DFT results

When CuMnVI<sub>6</sub> [P-1] is calculated with r2SCAN+U+rVV10, the volume is 34.0 Å³ per atom. When CoPtSi [Pnma] is calculated with r²SCAN, the volume is 12.5 Å³ per atom. We ran r²SCAN on Ti<sub>2</sub>Zn<sub>3</sub>Si [Fmmm] and found that its volume is 14.8 Å³ per atom. We ran r2SCAN+rVV10 on SrSnTa<sub>2</sub>O<sub>8</sub> [C2/c] (treated as non-magnetic) and found that its volume is 12.6 Å³ per atom. When PdCrSe<sub>3</sub> [P-3] is calculated with r2SCAN+rVV10, the volume is 20.1 Å³ per atom. We ran r2SCAN+U+rVV10 on BiTiSiO<sub>5</sub> [P2<sub>1</sub>2<sub>1</sub>2<sub>1</sub>] and found that its volume is 12.3 Å³ per atom. When BaNi<sub>9</sub> [P-3] is calculated with r²SCAN, the volume is 15.0 Å³ per atom. When In<sub>3</sub>N [R-3c] is calculated with r²SCAN, the volume is 19.5 Å³ per atom. We ran PBE0 on CsCuF4 [I4/mcm] and found that its volume is 20.8 Å³ per atom. We ran r2SCAN+rVV10 on Ga<sub>3</sub>S<sub>4</sub> [P1] and found that its volume is 22.2 Å³ per atom. When Pd2SnRuTe6 [Pm] is calculated with r2SCAN+rVV10, the volume is 24.6 Å³ per atom. When YMn2Co3 [No. 191] is calculated with r²SCAN, the volume is 14.9 Å³ per atom. We ran r2SCAN+U+rVV10 on MnRuO<sub>3</sub>(SO<sub>4</sub>) [P-1] and found that its volume is 13.8 Å³ per atom. When Fe<sub>2</sub>NbSn [Fm-3m] is calculated with GGA-PBEsol, the volume is 14.1 Å³ per atom. We ran r²SCAN on W<sub>2</sub>Ga<sub>2</sub>Al<sub>2</sub>Si [C2/m] and found that its volume is 14.7 Å³ per atom. We ran r²SCAN on SrInO<sub>2</sub>(NO<sub>2</sub>) [P-1] and found that its volume is 13.8 Å³ per atom.